{"formula": "Ca₃As₂P", "sg": "P6̄2m", "xc": "HSE06", "bulk elastic modulus [GPa]": 52}
{"formula": "KNaLiSb", "sg": "R3m", "xc": "PBEsol", "bulk elastic modulus [GPa]": 14}
{"formula": "BeZn4Se5", "sg": "R3m", "xc": "PBEsol", "bulk elastic modulus [GPa]": 67}
{"formula": "AgIrZn₂", "sg": "I4̄m2", "xc": "PBEsol", "bulk elastic modulus [GPa]": 167}
{"formula": "LaCu₂Si₃", "sg": "P6/mmm", "xc": "HSEsol", "bulk elastic modulus [GPa]": 117}
{"formula": "ordered Hf₀.₂₅Zr₀.₇₅O₂", "sg": "I4̄2m", "xc": "r2SCAN", "bulk elastic modulus [GPa]": 194}
{"formula": "CdInAsS", "sg": "R3m", "xc": "PBEsol", "bulk elastic modulus [GPa]": 57}
{"formula": "ScZnGaAl", "sg": "Pmmm", "xc": "PBEsol", "bulk elastic modulus [GPa]": 91}